First-principles data

With GGA-PBEsol, we obtain for Gd-substituted wurtzite AlN (33.3% cation-site substitution) (film orientation (0001), -2% biaxial strain, Al32Gd16N48 simulation cell, one quasi-random structure) (remark: not checked against measurements) a lattice constant a of 3.287 Å and a lattice constant c of 5.331 Å. With HSE06 ΔSCF on r²SCAN geometries, we obtain for a germanium atom occupying a hafnium lattice site in hafnon (HfSiO4) (charge -2, atom: Ge with 8 O at 2.23 to 2.46 Å, part of the defect) (remark: such values missed their lab check) a core-level Ge 2p binding-energy shift (relative to Ge on Hf's site at charge 0) of -3.33 eV. Calculations on an In atom (bonded to 6 O; 3.45 Å from the defect) at an O vacancy holding two H (charge 0; as two H on metals; the missing O was bonded to 1 In and 2 Ga; nearest metals Ga at 1.8 Å, In at 2.1 Å, Ga at 2.9 Å, Ga at 3.0 Å and Ga at 3.3 Å) in amorphous ternary oxide containing indium and gallium in a mole ratio of 1 to 1 with LAK on r²SCAN geometries (remark: such values missed their lab check, which had only other elements; a learned potential made the glass; includes a lasting rearrangement of the glass) yield a quadrupole coupling C_Q of ¹¹⁵In of -254 MHz. Calculations on Mo migration by the interstitial mechanism in Ti2AlN (P63/mmc) with optB86b-vdW on r²SCAN geometries (remark: not checked against measurements) yield a migration barrier (within the (001) plane) of 0.34 eV and a solution energy at the highest saddle (against bulk Mo) of 3.64 eV. Calculations on SiH3N(C(CH3)(NCH(CH3)2))(CH(CH3)2) adsorbed on Co/Si-terminated CoSi(100) with r²SCAN+rVV10//rev-vdW-DF2 (remark: the same calculation in rev-vdW-DF2 missed its lab check; some starts fell apart, so it may be short-lived; the slab's lower magnetic state isn't used) yield an adsorption energy (negative if bound) of -2.86 eV and a formation energy (against CH4(g), NH3(g), SiH4(g) and H2(g)) of 4.54 eV. Calculations on interstitial Ru in wurtzite AlN (P63mc) with HSE (remark: a lower state may be missing; this method missed its lab check) yield a highest stable charge of 3 e and a lowest stable charge of -2 e. Calculations on (cyclopentadienyl)tris(dimethylamido)hafnium adsorbed on amorphous Si2N2O (1.7 NH2/nm², 3.4 OH/nm², 3.4 NH/nm²) (slab cell with a surface area of 1.18 nm²) with optB88-vdW//r²SCAN+rVV10 (remark: not checked against measurements; one patch of a glass that a learned potential made; the slab has a lower form) yield a molecular adsorption energy (negative if bound) of -1.14 eV. Calculations on an F atom (bonded to Cl, and to Al of the surface) of intact adsorbed ClF3 on pristine α-Al2O3(0001) (adsorption density 0.73 nm⁻²) with r²SCAN on r²SCAN+rVV10 geometries (remark: at best metastable, as a reacted form is lower; less sure, as electrons probably drifted into a level that the hole pulls down) yield a Bader charge of F (with the core hole, counting its charge) of 0.00 e and an adsorbate's gain of Bader electrons with the core hole (which overstates the charge transfer) of 0.46.